## EuOs4Sb12 in Im-3
HSE06 results
local spin moment on Eu: 6.97 Bohr magnetons
local spin moment on Os: 0.00 Bohr magnetons

## monazite europium(III) phosphate
HSEsol results
local spin moment on Eu: 5.91 Bohr magnetons

## rock-salt EuSe in Fm-3m
AM05 results
local spin moment on Eu: 6.72 Bohr magnetons
lab value: ordered moment = 6.96 μB (NaCl type, for Eu, extrapolated to 0 K)

## Eu₃Sb₄S₉ in Pnma
HSE06+D3 results
local spin moment on Eu: 6.89 Bohr magnetons

## EuAuSb in P63/mmc
PBE0 results
local spin moment on Eu: 6.96 Bohr magnetons

## EuIrGe₃ in I4mm
BEEF-vdW results
local spin moment on Eu: 6.78 Bohr magnetons

## KEuPSe₄ in P2₁/m
r2SCAN results
local spin moment on Eu: 6.78 Bohr magnetons

## K₂EuSiSe₅ in P2₁/c
vdW-DF2 results
local spin moment on Eu: 6.78 Bohr magnetons